DFT results

ωB97M-V/SMD//B3LYP-D4 run on first transition state in the aqueous cleavage of the Si-Ge bond of Si(OH)2-Ge on an edge of a ten-atom cage cut from silicon and capped with H, as on a (100) face, with Si elsewhere (a cluster model of SiGe) by water, 3 further explicit waters, in pure water, associative path; at this point: Si-O forms finished: Si-Ge Wiberg bond order (bond to the leaving group) = 0.81, intrinsic atomic orbital charge on the central Si = 1.20 e, intrinsic atomic orbital charge on the leaving Ge = -0.23 e, Si-O Wiberg bond order (forming bond) = 0.20
ωB97M-V/SMD//B3LYP-D4 run on TS2 for Si–Ge bond cleavage in Si(GeH3)(OH)2-GeH3 (SiGe cluster model) by aqueous OH⁻, 2 further explicit waters, etchant at 1 mol/L, associative path; at this point: Si-Ge breaks finished: Si-Ge Wiberg bond order (bond to the leaving group) = 0.36, intrinsic atomic orbital charge on the central Si = 1.44 e, intrinsic atomic orbital charge on the leaving Ge = -0.26 e
ωB97M-V/SMD//B3LYP-D4 run on the first transition state in the aqueous cleavage of the Si-Ge bond of Si(GeH3)(OH)2-GeH3 (a cluster model of SiGe) by HF2⁻, 6 further explicit waters, etchant at 1 mol/L, associative path; at this point: Si-F forms finished: Si-Ge Wiberg bond order (bond to the leaving group) = 0.91, intrinsic atomic orbital charge on the central Si = 1.15 e, intrinsic atomic orbital charge on the leaving Ge = 0.17 e, Si-F Wiberg bond order (forming bond) = 0.20
ωB97M-V/SMD//B3LYP-D4 run on third transition state in the aqueous cleavage of the Si-Ge bond of SiH-Ge at a corner of a ten-atom cage cut from silicon and capped with H, as on a (111) face, with Si elsewhere (a cluster model of SiGe) by HF, 3 further explicit waters, etchant at 1 mol/L, associative path; at this point: H transfer finished: Si-Ge Wiberg bond order (bond to the leaving group) = 0.05, intrinsic atomic orbital charge on the central Si = 0.71 e, intrinsic atomic orbital charge on the leaving Ge = -0.11 e